Calculated properties

TiIrAgAl6 (P4mm), on the lattice of TiIrCuAl6 / HISS / DOS near E<sub>F</sub> (about ±0.2 eV) 0.288 states/eV per atom